[r2SCAN+rVV10] monoclinic I4LiMn (space group P2/m, monoclinic): cell volume per atom = 32 Å³/atom
[optB88-vdW] rhombohedral SSeTa (space group R3m, rhombohedral): cell volume per atom = 21 Å³/atom